amorphous InGaZnO4 of low density (5.53 g/cm³), O atom (bonded to 3 In and 1 Zn; 3.23 Å from the defect) at an O vacancy (charge +2; the missing O was bonded to 2 In and 1 Zn; nearest metals In at 2.2 Å, In at 2.4 Å, Zn at 2.6 Å, Zn at 3.7 Å and Zn at 3.7 Å) by r2SCAN meta-GGA (remark: not checked against measurements; a learned potential made the glass; without the cell's charged background, about 0.2 eV higher per unit of positive charge; with the core hole its sign may differ) => O 1s XPS binding energy shift (initial-state approximation) referenced to the mean of all O sites in the defect-free film -0.03 eV, O 1s BE shift (initial state only, same atom, defective minus pristine) 0.17 eV